Computed values

reduced-density amorphous InGaZnO4 (ρ = 5.53 g cm⁻³), O atom (bonded to 3 In and 1 Ga; to 3 In without the defect; 3.04 Å from the defect) at an O vacancy holding one H (charge +1; as H on metal; the missing O was bonded to 3 Ga and 1 Zn; nearest metals Ga at 2.1 Å, Zn at 2.2 Å, Ga at 2.4 Å, Ga at 2.5 Å and Ga at 3.1 Å)
functional: LAK on r2SCAN geometries
remark: such values missed their lab check; a learned potential made the glass; the structure isn't a minimum in HSE06
quadrupole coupling C_Q of ¹⁷O: 2.19 MHz